| Crystal | Space group | System | Method | Average electron effective mass [m0] |
|---|---|---|---|---|
| Al4GaNP4 | Imm2 | -2% uniaxial strain along [001] | PBEsol+D3(BJ) | 0.20 |